Computed values

We ran SevenNet-0 (machine-learned potential) on CdAuP3 (space group #12) ((010) in-plane biaxial strain of -3%) and found that its energy relative to the unstrained cell is 7.392 meV/atom and its mean in-plane stress, positive in tension is -2.016 GPa.